Within PBE, F₆FeNaRb₂ elpasolite is found to have a largest atomic moment of 3.92 μB, a magnetisation of 0.00 T and a lead of parallel spins over the best other order of -2 meV per magnetic atom.

half-Heusler IrMnSn was studied in r2SCAN, where its largest atomic moment equals 3.90 μB, its magnetisation equals 0.00 T, its size of the spin polarisation at Fermi level equals 0.0 % and its lead of parallel spins over the best other order equals -175 meV per magnetic atom.